We ran Boltzmann equation in the hybrid HSE06 on Gd₂WO₆ [P2₁2₁2₁, No. 19] and found that its share of the lattice thermal conductivity that is tunnelling between modes at 300 K by the Boltzmann equation in HSE06 is 13.00 % and its mean width of the phonons, as a share of their frequency, at 300 K by the Boltzmann equation in HSE06 is 2.50 %.
We ran Boltzmann equation in the hybrid HSE06+D3 on Sn₂Te₃ [R-3m, No. 166] (remark: relaxed again to a volume 8% smaller than its try's) and found that its share of the lattice thermal conductivity that is tunnelling between modes at 300 K by the Boltzmann equation in HSE06 is 5.34 % and its mean width of the phonons, as a share of their frequency, at 300 K by the Boltzmann equation in HSE06 is 1.78 %.
We ran Boltzmann equation in the hybrid HSE06 on yttrium oxyselenide [P-3m1, No. 164] and found that its share of the lattice thermal conductivity that is tunnelling between modes at 300 K by the Boltzmann equation in HSE06 is 0.95 %, its ratio of the best direction's lattice thermal conductivity to the worst's at 300 K by the Boltzmann equation in HSE06 is 1.15, its lattice thermal conductivity in its worst direction at 300 K by the Boltzmann equation in HSE06 is 12.86 W/(m K), its mean width of the phonons, as a share of their frequency, in HSE06 at 300 K is 1.2 % and its mean lattice thermal conductivity at 300 K by the Boltzmann equation in HSE06 is 14.12 W/(m K).
When Mg₂InPN₄ [Pmn2₁, No. 31] is calculated with Boltzmann equation in the hybrid HSE06, the share of the lattice thermal conductivity that is tunnelling between modes at 300 K by the Boltzmann equation in HSE06 is 0.56 %, the ratio of the best direction's lattice thermal conductivity to the worst's at 300 K by the Boltzmann equation in HSE06 is 1.35, the lattice thermal conductivity in its worst direction at 300 K by the Boltzmann equation in HSE06 is 25.75 W/(m K), the mean width of the phonons, as a share of their frequency, at 300 K by the Boltzmann equation in HSE06 is 0.58 % and the mean lattice thermal conductivity in HSE06 at 300 K is 31.6 W/(m K).
When TlSc₄N₃ [P6₃/mmc, No. 194] is calculated with Boltzmann equation in the hybrid HSE06, the share of the lattice thermal conductivity that is tunnelling between modes at 300 K by the Boltzmann equation in HSE06 is 1.00 % and the mean width of the phonons, as a share of their frequency, in HSE06 at 300 K is 0.7 %.
We ran Boltzmann equation in the hybrid HSE06+D3 on aluminum arsenite [R-3, No. 148] (remark: relaxed again to a c axis 7% shorter than its try's) and found that its share of the lattice thermal conductivity that is tunnelling between modes at 300 K by the Boltzmann equation in HSE06 is 1.00 %, its mean width of the phonons, as a share of their frequency, at 300 K by the Boltzmann equation in HSE06 is 0.80 % and its mean lattice thermal conductivity in HSE06 at 300 K is 37.23 W/(m K).
We ran Boltzmann equation in the hybrid HSE06 on beta-TaON [P21/c] and found that its share of the lattice thermal conductivity that is tunnelling between modes at 300 K by the Boltzmann equation in HSE06 is 1.18 %, its ratio of the best direction's lattice thermal conductivity to the worst's at 300 K by the Boltzmann equation in HSE06 is 1.10, its lattice thermal conductivity in its worst direction at 300 K by the Boltzmann equation in HSE06 is 24.09 W/(m K), its mean width of the phonons, as a share of their frequency, at 300 K by the Boltzmann equation in HSE06 is 0.84 %, its mean lattice thermal conductivity at 300 K by the Boltzmann equation in HSE06 is 25.51 W/(m K) and its mean lattice thermal conductivity in HSE06 at 300 K in grains of 20 nm is 7.88 W/(m K).
When ilmenite-type calcium stannate is calculated with Boltzmann equation in the hybrid HSE06, the share of the lattice thermal conductivity that is tunnelling between modes at 300 K by the Boltzmann equation in HSE06 is 2.39 %, the ratio of the best direction's lattice thermal conductivity to the worst's at 300 K by the Boltzmann equation in HSE06 is 1.46, the lattice thermal conductivity in its worst direction at 300 K by the Boltzmann equation in HSE06 is 9.14 W/(m K), the mean width of the phonons, as a share of their frequency, at 300 K by the Boltzmann equation in HSE06 is 1.49 %, the mean lattice thermal conductivity at 300 K by the Boltzmann equation in HSE06 is 11.95 W/(m K) and the mean lattice thermal conductivity in HSE06 at 300 K in grains of 20 nm is 4.01 W/(m K). As measured, CaSnO3 (Pnma) has a thermal conductivity of 0.0333 W/(cm K) (ceramic, 338.6 K, sample density 5.08 g/cm3, water absorption 0.57%, longitudinal heat flow).
We ran Boltzmann equation in the hybrid HSE06 on GaVF6 [R-3] and found that its share of the lattice thermal conductivity that is tunnelling between modes at 300 K by the Boltzmann equation in HSE06 is 6.19 % and its mean width of the phonons, as a share of their frequency, at 300 K by the Boltzmann equation in HSE06 is 2.30 %.
We ran Boltzmann equation in the hybrid HSE06 on Mn₃Ga₂O₈ [C2/m, No. 12] and found that its share of the lattice thermal conductivity that is tunnelling between modes at 300 K by the Boltzmann equation in HSE06 is 4.09 % and its mean width of the phonons, as a share of their frequency, in HSE06 at 300 K is 1.7 %.
We ran Boltzmann equation in the hybrid HSE06 on beta-boron oxide and found that its share of the lattice thermal conductivity that is tunnelling between modes at 300 K by the Boltzmann equation in HSE06 is 0.30 %, its ratio of the best direction's lattice thermal conductivity to the worst's at 300 K by the Boltzmann equation in HSE06 is 1.15, its lattice thermal conductivity in its worst direction at 300 K by the Boltzmann equation in HSE06 is 111.51 W/(m K), its mean width of the phonons, as a share of their frequency, at 300 K by the Boltzmann equation in HSE06 is 0.32 %, its mean lattice thermal conductivity at 300 K by the Boltzmann equation in HSE06 is 122.34 W/(m K) and its mean lattice thermal conductivity in HSE06 at 300 K in grains of 20 nm is 21.51 W/(m K). Experimentally, B2O3 (amorphous) has a thermal conductivity of 0.52 W/(m K) (298 K, hot-wire).
When LuMoO₄ [C2/c, No. 15] is calculated with Boltzmann equation in the hybrid HSE06, the share of the lattice thermal conductivity that is tunnelling between modes at 300 K by the Boltzmann equation in HSE06 is 6.42 % and the mean width of the phonons, as a share of their frequency, at 300 K by the Boltzmann equation in HSE06 is 2.19 %.